First-principles data

* Hg4TeS3 (space group Pmn2_1, orthorhombic): r2SCAN+rVV10 vibrational Helmholtz free energy at 50 K 20 meV/atom, vibrational Helmholtz free energy at 100 K 10 meV/atom, vibrational Helmholtz free energy at 200 K -23 meV/atom, vibrational Helmholtz free energy at 298 K -68 meV/atom, vibrational Helmholtz free energy at 600 K -248 meV/atom, vibrational Helmholtz free energy at 1000 K -546 meV/atom